Computed values

| Formula | Symmetry | Method | Enthalpy of formation [eV atom⁻¹] |
|---|---|---|---|
| ZnGeHf2P4 | I-4, tetragonal | PBE | -0.33 |